DFT results

compound	method	remark	reaction energy (each species adsorbed separately) [eV]
CH₃C(CH₃)NH* → CH₃C(CH₃)N* + H* on W(110)	rev-vdW-DF2	not checked against measurements	-1.04